4H-SiC (#186), As–B complex (As(Si)–B(C)), 4H polytype, charge 0, on the C site with 4 Si at 1.89 Å and the Si site with 4 C at 1.89 to 1.90 Å, atom: B with 3 Si at 1.92 to 1.93 Å and 1 As at 1.93 Å, part of the defect
functional: r²SCAN ΔSCF
remark: such values missed their lab check, which had only other elements
core-level B 1s binding-energy shift (relative to B on Si's site at charge -1): -2.71 eV
initial-state part of the B 1s shift (relative to B on Si's site at charge -1): -2.47 eV
final-state (screening) part of the B 1s shift (relative to B on Si's site at charge -1): -0.24 eV

one Zr atom on free-standing pristine monolayer 1H-MoSe2
functional: rev-vdW-DF2 on r²SCAN+rVV10 geometries
remark: the same calculation in r2SCAN+rVV10 missed its lab check; a lower state that displaces an atom of the sheet isn't counted
binding energy (at its deepest site, against the free atom, positive if bound): 3.37 eV

a-Al2O3 (7.2 OH/nm²), C atom (bonded to 3 H and C; C-C 1.48 Å) of intact adsorbed acetone, 0.90 nm⁻² coverage
functional: r²SCAN ΔSCF on r²SCAN+rVV10 geometries
remark: one small patch, and a learned potential made the glass; the surface is metastable, as it has a lower form
core-level C 1s binding energy (from the vacuum level of the adsorbate-free surface, calibrated to one measured line): 290.73 eV

I-adsorbed Cu(110) (θ = 11.2 I/nm², initially adsorbate-free surface), removal of one surface atom as CuI2(g), simulation cell with a 0.72 nm² cross-section parallel to the surface
functional: rev-vdW-DF2//r²SCAN+rVV10
remark: not checked against measurements; a rebuilt layer, which a real surface needn't reach; an upper bound
removal energy (at the easiest site found, with any ligands taken from the surface): 1.89 eV

the aqueous cleavage of the Ga-P bond of Ga(OH)2(H2O)-PH2 (a cluster model of GaP) by OH⁻, 1 further explicit water, etchant at 1 mol/L, hydrolysis
functional: r²SCAN-D4/SMD//B3LYP-D4
remark: this method missed its lab check; includes the metal's uptake of water; the metal may hold too few waters; with so few waters the separated reactants lie too high, so the etchant seems too reactive
Gibbs energy of the reactant complex relative to the separated reactants (25 °C): -79.4 kJ/mol
Gibbs energy of the first transition state relative to the separated reactants (Ga-O forms and Ga-P breaks, 25 °C): 19.2 kJ/mol
Gibbs energy of the intermediate relative to the separated reactants (with the bond broken and no new group other than water on the metal, 25 °C): -8.8 kJ/mol
Gibbs energy of the product complex relative to the separated reactants (25 °C): -87.5 kJ/mol

a free-standing (-111) film of 5 cation layers cut from monoclinic (P21/c) ZrO2, with 1 × (O added as a peroxide) on each face per 44 Å² cell
functional: PBEsol on r²SCAN+rVV10 geometries
remark: not checked against measurements
surface energy (mean of both faces, relative to the crystal and free O2 at 0 K): 1.10 J/m²
energy relative to the bulk monoclinic (P21/c) phase and free O2 at 0 K: 305.6 meV per cation
energy change from the bare film (per O added as a peroxide, taking up O2, negative if favorable): 0.059 eV
magnitude of the difference between its faces' vacuum levels: 0.00 eV

ZnO (P63mc) with Si on 2.08% of the Zn sites (8.8×10²⁰ cm⁻³), periodic array of neutral dopants, at the undoped r2SCAN lattice, site symmetry 3m
functional: r2SCAN
remark: not checked against measurements
mean nearest-neighbor distance of Si: 1.661 Å
shortest nearest-neighbor distance of Si: 1.661 Å
longest nearest-neighbor distance of Si: 1.662 Å
displacement of Si from the lattice site: 0.02 Å
mean nearest-neighbor distance of the replaced atom in the undoped host: 1.973 Å

Pd at an Ti site in a-Ti42C17N41, arithmetic mean over sites
functional: RPBE on r²SCAN geometries
remark: not checked against measurements; a learned potential made the glass; some hops end in hardly any well; some hops differ from the host atom's; sites were chosen for an easy hop of the host's atom
activation energy of the vacancy hop relative to Ti's own (barrier difference less binding): -0.90 eV

substitutional In at a lattice site 4.6 Å below the stepped Ir(211) surface
functional: rev-vdW-DF2
height of In above the clean surface's top atoms: -4.57 Å
displacement of In from the lattice site: 0.02 Å
distance from In to the nearest Ir: 2.77 Å
Bader charge of In: 0.88 e
largest displacement of a host atom: 0.08 Å

amorphous oxide with a metal composition of In:Ga:Zn = 1:3:2, interstitial H (charge 0; as H on metal; nearest metals Zn at 1.6 Å, In at 2.2 Å, Ga at 2.5 Å, Ga at 3.1 Å and Ga at 3.2 Å)
functional: HSE06 on r²SCAN geometries
remark: not checked against measurements; a learned potential made the glass; the structure isn't a minimum in HSE06; this form is never the stable one in HSE06
standard deviation of the whole ESR pattern from In, Ga and H hyperfine splittings: 11.6 mT
standard deviation of the whole ESR pattern from In, Ga and H hyperfine splittings (without the nucleus that adds most): 6.9 mT
participation ratio of the spin (as a share of a cell of about 170 atoms): 0.052

low-cristobalite SiO2 (101) facet terminated by single silanols at 4.9/nm², C atom (in C2H5F4W; bonded to 3 H and C) of the adsorbed product of the step O-WF5* + BEt3 → O-WEtF4* + BEt2F (earlier: WF6 binds at O-H and loses F as HF), 0.61 nm⁻² coverage
functional: r²SCAN on r²SCAN+rVV10 geometries
remark: the product may have lower forms
Bader charge of C (ground state): -0.03 e
Bader charge of C (with the core hole, counting its charge): -1.11 e
adsorbate's gain of Bader electrons with the core hole (which overstates the charge transfer): 0.08

pseudomorphic Pt on V(100)
functional: r²SCAN+rVV10
remark: this method missed its lab check on wetting; the slab's magnetism may be an artefact
energy per atom to add monolayer 1 from the unstrained bulk metal (negative if it wets): -1.49 eV
energy per atom to add monolayer 2 from the unstrained bulk metal: 0.29 eV
energy per atom to add monolayer 3 from the unstrained bulk metal: 0.22 eV
change in surface energy from the first monolayer, against the bulk metal: -2.69 J/m²
binding energy per atom of the first monolayer against free atoms (positive if bound): 7.60 eV
energy per atom to bury the first monolayer under the substrate's top layer: 0.24 eV

C (#227)
functional: HSE06
distance from C to C (the 4 nearest C): 1.53 Å
stretching force constant between C and C (the 4 nearest C): 15.6 eV/Å²

clean Mo(110), reaction GaMe3 → C3H8Ga* + H* (by C-H scission; GaMe3 = trimethylgallium) at a full inhibitor layer of butanethiol (bound by BuSH → C4H9S* + ½ H2; 5.9 per nm²), less one molecule per cell,, cell footprint 1.54 nm²
functional: optB88-vdW//r²SCAN+rVV10
remark: not checked against measurements; other bonds change too
reaction energy (from the separated reactants to the adsorbed products): -0.69 eV

gaseous RhBr3⁺, quartet, cation of: rhodium tribromide
functional: B2GP-PLYP-D3(BJ)//ωB97X-D3(BJ)
remark: a ground state's spin is unsure; the ion may have a lower form
electronic energy of the doublet relative to the quartet: 0.36 eV

conversion of acac* and O* into CH3C(O)CHC(CH2)O* and OH* over Pt(111), acac: acetylacetonate
functional: RPBE//rev-vdW-DF2
remark: not checked against measurements
reaction energy (each species adsorbed separately): -0.21 eV

O-deficient site (V_O) with added S close to the a-Al2O3/a-InGaZnO4 interface, in the amorphous InGaZnO4, 1.5 Å away from interface 1
functional: HSE06
remark: one site in one model; one charge is only metastable; the glass itself may hold the carrier; this method missed its lab check
transition level above valence band of amorphous InGaZnO4 (+2/+1): 2.64 eV

gas-phase reaction MoI4 + SiH4 → MoHI3 + SiH3I
functional: ωB97M(2)//PBE0-D3(BJ)
remark: not checked against measurements
reaction enthalpy at 298 K: 71.1 kJ/mol

reaction 1/5 Mo3Si(s) + MoCl4(g) → 8/5 MoCl2(s) + 1/5 SiCl4(g)
functional: RPBE//rev-vdW-DF2
remark: this method missed its lab check, putting depositions too far uphill
electronic reaction energy: -1.04 eV
reaction free energy with each gas at 1 bar (200 °C): -0.03 eV
reaction free energy with each gas at 1 bar (300 °C): 0.17 eV
reaction free energy with each gas at 1 bar (400 °C): 0.37 eV

first intermediate in the aqueous cleavage of the Si-O bond of Si(OH)3-OGe(OH)3 (a cluster model of SiGe's oxide) by HF, 3 further explicit waters, etchant at 1 mol/L, associative path; at this point: adduct
functional: B3LYP-D4/C-PCM
Si-O distance (bond to the leaving group): 1.775 Å
Si-F distance (new bond): 1.718 Å
angle between the new bond and the bond to the leaving group: 179 degrees

gaseous CH3CN, 10 Pa in 100 Pa of N2
functional: unimolecular rate theory on PBE0-D3(BJ)
remark: the same calculation in ωB97M-V missed its lab check on main-group rates; faster routes may be missing
log10 of an upper bound on the total one-step unimolecular decomposition rate in s⁻¹ (100 °C): -38.1
log10 of an upper bound on the total one-step unimolecular decomposition rate in s⁻¹ (200 °C): -27.0
log10 of an upper bound on the total one-step unimolecular decomposition rate in s⁻¹ (300 °C): -19.8
log10 of an upper bound on the total one-step unimolecular decomposition rate in s⁻¹ (400 °C): -14.8

SnSe2 bilayer with antiparallel layers shifting laterally from AbC AcB to AbC BaC stacking order, εxx = εyy = +4%, atomic planes listed from the bottom, A/B/C for anions and a/b/c for cations
functional: LDA
remark: not checked against measurements
lattice constant (fixed at the lone layer's with this strain): 3.922 Å
change in the electrostatic potential step (vacuum above minus below): -115.9 mV
switchable 2D polarization (half the magnitude of the change in the vertical dipole per area): 0.513 pC/m
sliding barrier: 46.51 meV per unit cell
sliding barrier per area: 3.491 meV/Å²
peak interlayer shear stress: 810 MPa

SiCl4 on the hydroxylated (0001) surface of hexagonal La2O3 carrying 10.0 OH groups per nm², coverage 0.83 per nm², reacted: split into SiCl3 (on O) and Cl (on La), 1 Si-Cl bond opened
functional: rev-vdW-DF2//r²SCAN+rVV10
remark: not checked against measurements; one of several forms of this termination; the surface is metastable, as it has a lower form; other products may be lower
reactive adsorption energy from the gas (negative if exothermic): -2.80 eV

diamond cubic Si (Fd-3m), interstitial C next to interstitial C, charge -1, spin 1/2, about Cs symmetry, nucleus: Si with 4 Si at 2.32 to 2.36 Å, 5.12 Å from the atom with the most spin, mean of 2 alike
functional: PBEsol on HSE06 geometries
remark: the isotropic part lacks core polarization
isotropic ²⁹Si hyperfine coupling a: -19.1 MHz
axial ²⁹Si hyperfine coupling b (A∥ = a + 2b): -1.52 MHz